Calculated properties

When the (10-10) facet of mercury niobium fluoride (Hg2NbF6) [#162] (17.3 Å thick) is calculated with GGA-PBEsol (remark: doubtful), the work function φ is 6.53 eV.
When vanadium gallium carbide (V8GaC4) [#2] is calculated with HSEsol, the average DOS within approximately ±0.4 eV of the Fermi level is 0.448 states/eV per atom.
We ran PET-MAD-S 1.6 (machine-learned potential) on the Zr-Ti-Nb compound ZrTi2Nb6 [#12] and found that its volume is 18.4 A^3/atom.
When a (001)-cut slab of Sc-Ti-Ir compound ScTiIr (approximately 8 Å thick, indexed in the ordered unit cell, with Zr on the outermost Sc sites) is calculated with HSE06 hybrid DFT, the work function φ is 3.28 eV.
We ran GGA-PBEsol on Ta2W4CN5 [P3m1] and found that its bulk modulus B is 391 GPa.
We ran GGA-PBEsol on ZnRu7Si8 [Cmmm] (middle pair) and found that its average DOS within approximately ±0.4 eV of the Fermi level is 0.254 states/eV per atom and its defect–defect interaction energy (negative if attractive) is -0.117 eV.
When UWB4 [Cmmm] is calculated with HSE06 hybrid DFT, the calculated E_g is 0.00 eV.
We ran r2SCAN meta-GGA on the point defect Ir_Si in SrSiO3 [#221] (25% Ir substitution) and found that its lattice constant a is 3.737 angstrom, its mean dopant–neighbour distance over the 6 closest atoms is 1.994 angstrom and its relative change in mean atomic volume is 6.617 %.
We ran HSE06 hybrid DFT on Ba2Au5Ge3 [P-4m2] and found that its average DOS within approximately ±0.4 eV of the Fermi level is 0.285 states/eV per atom.
When the Nb-Mo compound Nb9Mo7 [#221] is calculated with r2SCAN meta-GGA, the lattice constant a is 6.455 angstrom.
We ran MACE-MPA-0 (machine-learned potential) on RhSbS (001) [#198] (12.0 Å thick) and found that its surface energy per unit area is 0.86 J/m^2.
When Zn5S2SeTe2 (010) [#8] (8.1 Å thick) is calculated with r2SCAN meta-GGA, the E_vac − E_CBM is 3.29 eV.
When a (001)-cut slab of iron fluoride (FeF2) (around 10 Å in thickness) is calculated with r2SCAN meta-GGA (remark: not the ground state), the calculated E_g is 0.78 eV.
We ran r2SCAN meta-GGA on the neutral point defect V_Ag in Mg-Pt-Pd-Ag compound MgPtPdAg [#47] (32-atom supercell) and found that its average DOS within approximately ±0.4 eV of the Fermi level is 0.376 states/eV per atom.
When ordered Sc0.625In0.375N [#160] is calculated with r2SCAN meta-GGA, the lattice constant a is 3.233 angstrom and the c-axis lattice parameter is 62.81 angstrom.
When the neutral point defect W_Ti in Ti-W-Mo-Al compound TiW2Mo4Al [#166] (pure-element reservoirs, 32-atom supercell) is calculated with SG4 (remark: doubtful: it includes the strain energy of another functional's geometry), the defect formation enthalpy ΔH_f is 0.20 eV.
We ran HSE06+D3(BJ) on a free-standing 2D crystal of molybdenum rhenium selenide (Mo2ReSe6) [#8] (1-layer) (remark: doubtful: it includes the strain energy of another functional's geometry) and found that its ΔH_f is -0.37 eV atom⁻¹.
When the neutral point defect V_Zn (next to 2 Pd and 10 Zn) in Pd-Zn compound PdZn8 [#139] (27-atom host supercell, Zn-rich regime) is calculated with PET-OMat-S (machine-learned potential), the defect formation enthalpy ΔH_f is 0.41 eV.
When the Sr-Rh-Zn compound SrRhZn [#62] is calculated with HSE06 hybrid DFT (remark: doubtful: it includes the strain energy of another functional's geometry), the ΔH_f is -0.39 eV atom⁻¹.
When the point defect Pb_Mg (5-fold site) in magnesium silicide (Mg5Si3) [#140] (1/40 substitution) is calculated with r2SCAN meta-GGA, the average DOS within approximately ±0.4 eV of the Fermi level is 0.283 states/eV per atom.
When the neutral point defect Te_Mo (site 2 of 2) in tungsten molybdenum vanadium telluride (WMo2VTe8) [#1] (pure-element reservoirs, 24-atom supercell) is calculated with PET-OMat-S (machine-learned potential) (remark: doubtful: it includes the strain energy of another functional's geometry), the defect formation enthalpy ΔH_f is 2.94 eV.
We ran r²SCAN+D3(BJ)-ATM on the point defect Nb_W in tungsten titanium oxide (WTi2O6) [#21] (1/4 substitution) and found that its average DOS within approximately ±0.4 eV of the Fermi level is 0.309 states/eV per atom, its spin polarization P close to the Fermi level is 50.51 %, its net spin magnetisation per cell is 6.982 μ_B and its maximum atom-resolved spin moment is 0.572 μ_B.
We ran optB88-vdW on the point defect Sc_Zr in Zr-Zn compound ZrZn3 [#194] (1/6 substitution) and found that its average DOS within approximately ±0.4 eV of the Fermi level is 0.413 states/eV per atom.
When the neutral point defect V_H in magnesium iron hydride (Mg2FeH6) [#225] (pure-element reservoirs, 36-atom supercell) is calculated with DFT-LDA (remark: doubtful: it includes the strain energy of another functional's geometry), the defect formation enthalpy ΔH_f is 1.83 eV.